Calculations on the gas-phase reaction WF6 + Si(NH2)(OSiH3)3 → W(NH2)F5 + SiF(OSiH3)3 (second reactant: a molecular model of an amino group on oxide; surface modeled: silicon oxynitride) with r²SCAN-D4 on a saddle from the learned potential OrbMol-v2 (remark: not checked against measurements; DFT didn't confirm this saddle) yield a TS electronic energy relative to the isolated reactants (singlet surface, step 2 of 2) of 22.7 kJ mol⁻¹.
With PBE0-D3(BJ) on a saddle from the learned potential OrbMol-v2, we obtain for the gas-phase protolysis WH2Cl4 + H2 → WH3Cl3 + HCl (remark: not checked against measurements; DFT didn't confirm this saddle) an electronic energy change from the separated reactants to the transition structure on the singlet potential energy surface of 56.1 kJ mol⁻¹.
Calculations on the vapor-phase ligand metathesis of MoO2(C2H5)Br with Zn(C2H5)2 giving MoO2(C2H5)2 and Zn(C2H5)Br with PW6B95-D3(BJ) on a saddle from the learned potential OrbMol-v2 (remark: not checked against measurements; DFT didn't confirm this saddle) yield an electronic energy change from the separated reactants to the transition structure on the singlet potential energy surface of -33.8 kJ mol⁻¹.
Calculations on the vapor-phase ligand metathesis of TaH2(CH3O)3 with SiH4 giving TaH3(CH3O)2 and SiH3OCH3 with ωB97M-V on a saddle from the learned potential OrbMol-v2 (remark: not checked against measurements; DFT didn't confirm this saddle) yield an electronic energy change from the separated reactants to the transition structure on the singlet potential energy surface of 9.4 kJ mol⁻¹.
Calculations on the gas-phase protolysis Ti(N(CH3)2)3Cp + HCl → Ti(N(CH3)2)3Cl + CpH with ωB97M-V on a saddle from the learned potential OrbMol-v2 (remark: not checked against measurements; DFT didn't confirm this saddle) yield an electronic energy change from the separated reactants to the transition structure on the singlet potential energy surface of 100.9 kJ mol⁻¹.
Calculations on the reaction of RuHF4 with H2 to form RuH2F3 and HF in the gas phase with ωB97M-V on a saddle from the learned potential OrbMol-v2 (remark: not checked against measurements; DFT didn't confirm this saddle) yield a transition-state electronic energy relative to the separated reactants (quartet path, step 2 of 2) of 118.7 kJ/mol.
With PBE0-D3(BJ) on a saddle from the learned potential OrbMol-v2, we obtain for the vapor-phase ligand metathesis of PtH(CH3)(CO)2 with AlH3 giving PtH2(CO)2 and AlH2(CH3) (remark: not checked against measurements; DFT didn't confirm this saddle) an electronic energy change from the separated reactants to the transition structure on the singlet potential energy surface of -59.3 kJ mol⁻¹.
Calculations on the reaction of Pt(OH)Cl(CO)2 with H2O to form Pt(OH)2(CO)2 and HCl in the gas phase with PBE0-D3(BJ) on a saddle from the learned potential OrbMol-v2 (remark: not checked against measurements; DFT didn't confirm this saddle) yield a TS electronic energy relative to the isolated reactants (singlet surface, step 1 of 2) of 59.3 kJ mol⁻¹ and a TS electronic energy relative to the isolated reactants (singlet surface, step 2 of 2) of 51.6 kJ mol⁻¹.